DFT results

r²SCAN gives Ti3Y2Ca3O12 [Ia-3d, cubic] a D_calc of 3.87 g/cm3, an E_hull (compound itself excluded from the hull) of 19 meV/atom and a cohesive energy per atom of 6.67 eV/atom.